First-principles data

Within r2SCANh, Li5Cu3Se4 [P-43m] is found to have a theoretical Eg of 2.18 eV.